Calculated properties

A Hg atom occupying a Ga lattice site (Hg_Ga) in hexagonal Al1 Ga1 Pt2 Zr2 (space group P-6m2) (substitution level 1/6) was studied in r²SCAN (remark: doubtful), where its substitution energy equals 1.20 eV.
Within MACE-MPA-0 (machine-learned potential), Co substituting for Rh (site 1 of 3) in Sc2Ir3Rh3B4 (space group P2/m) (1 in 6) is found to have a substitution energy of 0.47 eV.
Within r²SCAN, a Sn atom occupying an Al lattice site (Sn_Al) (next to 9 Al and 3 Zn) in rhombohedral Ag3 Al6 Zn2 (space group R-3m) (substitution level 1/24) is found to have a substitution energy of 0.92 eV.
Ni substituting for V in Mg2VO4 (space group Fd-3m) (1 in 4) was studied in r²SCAN, where its substitution energy equals 4.36 eV.
Na substituting for Ni in L12 Ni3Sn (space group Pm-3m) (1 in 24) was studied in HSE (remark: doubtful: it includes the strain energy of another functional's geometry), where its substitution energy equals 1.71 eV.
Zr substituting for Sc (site 2 of 2) in Y3Sc2In3N8 (space group Cm) (1 in 4) was studied in HSE (remark: doubtful: it includes the strain energy of another functional's geometry), where its substitution energy equals 0.46 eV.
An Ag atom occupying a Cu lattice site (Ag_Cu) (site 3 of 4) in monoclinic Cu8 Mg1 Y3 (space group Cm) (substitution level 1/24) was studied in r2SCAN+SOC (remark: doubtful: it includes the strain energy of another functional's geometry), where its substitution energy equals 0.14 eV.
Within HSE, a Zr atom occupying a Ta lattice site (Zr_Ta) in tetragonal P1 Ta1 (space group I41md) (substitution level 1/18) (remark: doubtful: it includes the strain energy of another functional's geometry) is found to have a substitution energy of -0.48 eV.
A Nb atom occupying a Ni lattice site (Nb_Ni) in β-NiAl (substitution level 1/16) was studied in vdW-DF-cx (remark: doubtful: it includes the strain energy of another functional's geometry), where its substitution energy equals 2.33 eV.
Within SevenNet-0 (machine-learned potential), a Mn atom occupying a Fe lattice site (Mn_Fe) (next to 2 Al and 12 Fe) in tetragonal Al1 Fe3 (space group P4/mmm) (substitution level 1/24) (remark: doubtful: it relaxed to a cell whose proportions differ from the given one's by over 8%) is found to have a substitution energy of -0.07 eV.
Within r²SCAN, a Bi atom occupying a Hf lattice site (Bi_Hf) in tetragonal SrHfO3 (space group I4/mcm) (substitution level 1/8) (remark: doubtful) is found to have a substitution energy of 9.35 eV.
Within PET-OMat-S (machine-learned potential), a Ru atom occupying a Fe lattice site (Ru_Fe) (next to 4 Fe and 8 Ni) in orthorhombic Fe3 Ni5 (space group Cmmm) (substitution level 1/12) is found to have a substitution energy of 0.51 eV.
Within HSE, a Sn atom occupying an In lattice site (Sn_In) in hexagonal In1 Sc1 Zr1 (space group P63/mmc) (substitution level 1/12) (remark: doubtful: the cells may differ in a second way, such as a distortion that only some of them made, so their differences needn't come from the stated change) is found to have a substitution energy of -0.94 eV.
Cd substituting for In in Ti5In3 (space group P63/mcm) (1 in 12) was studied in r²SCAN, where its substitution energy equals 0.97 eV.
Within MACE-MPA-0 (machine-learned potential), In substituting for Ge in Ge2SiN4 (space group I41/amd) (1 in 8) is found to have a substitution energy of 1.66 eV.
A Si atom occupying a Ga lattice site (Si_Ga) in orthorhombic Al2 As4 B1 Ga1 (space group Pmm2) (substitution level 1/4) was studied in PET-OMat-S (machine-learned potential), where its substitution energy equals 1.03 eV.